{"formula": "Zn2SnO4 (P4122) with 12.5% Ta substitution for Zn (3.1×10²¹ cm⁻³)", "case": "neutral impurity under periodic boundary conditions, site surrounded by 6 O, site-symmetry group 1, cell held at the undoped r2SCAN lattice, without spin-orbit coupling", "xc": "HSE06 on r2SCAN geometries", "remark": "not checked against measurements", "computed average energy of the lowest majority-spin dopant band in the gap above the VB edge [eV]": 0.19, "computed bottom of the lowest majority-spin dopant-induced band in the gap, with respect to the VBM [eV]": 0.06, "computed upper edge of the lowest impurity band for majority spin in the forbidden gap relative to the valence-band top [eV]": 0.29, "occupied fraction of the lowest majority-spin defect band in the energy gap [%]": 100, "Ta contribution to the lowest impurity band within the band gap, majority-spin channel [%]": 1, "share on Ta's neighbours of the lowest majority-spin impurity band in the gap [%]": 14}
{"formula": "4H-SiC (P63mc) with Zn on 2.78% of the C sites (1.3×10²¹ cm⁻³)", "case": "periodic array of neutral dopants, site beside 4 Si (hexagonal), at the undoped r2SCAN lattice, site symmetry 3m, no spin-orbit coupling", "xc": "HSE06 on r2SCAN geometries", "remark": "not checked against measurements; another form is close in energy, and other methods may prefer it", "computed average energy of the lowest majority-spin dopant band in the gap above the VB edge [eV]": 0.80, "computed bottom of the lowest majority-spin dopant-induced band in the gap, with respect to the VBM [eV]": 0.64, "computed upper edge of the lowest impurity band for majority spin in the forbidden gap relative to the valence-band top [eV]": 1.18, "occupied fraction of the lowest majority-spin defect band in the energy gap [%]": 100, "Zn contribution to the lowest impurity band within the band gap, majority-spin channel [%]": 29, "share on Zn's neighbours of the lowest majority-spin impurity band in the gap [%]": 32}
{"formula": "3.0×10²¹ cm⁻³ Be-doped SiC (polytype 4H, P63mc, C-site dopant fraction 6.25%)", "case": "ordered array of neutral impurities on quasi-cubic (k) sites, 4 nearest-neighbor Si, pure host's r2SCAN lattice, local symmetry 3m, spin-orbit coupling neglected", "xc": "TASK on r2SCAN geometries", "remark": "not checked against measurements; another form is close in energy, and other methods may prefer it; the valence band edge is ill-defined", "computed average energy of the lowest majority-spin dopant band in the gap above the VB edge [eV]": 0.11, "computed bottom of the lowest majority-spin dopant-induced band in the gap, with respect to the VBM [eV]": -0.69, "computed upper edge of the lowest impurity band for majority spin in the forbidden gap relative to the valence-band top [eV]": 0.95, "occupied fraction of the lowest majority-spin defect band in the energy gap [%]": 100, "Be contribution to the lowest impurity band within the band gap, majority-spin channel [%]": 24, "share on Be's neighbours of the lowest majority-spin impurity band in the gap [%]": 32}